First-principles data

| formula | symmetry | system | method | density of states within about 0.4 eV of the Fermi level [states/eV per atom] |
|---|---|---|---|---|
| Au2CuSn | R3m | - | r²SCAN+SOC | 0.322 |
| Zr₂TaWC₄ | P2/m, #10 | substitutional niobium on the tantalum site, 1 of 4 replaced | PBEsol | 0.301 |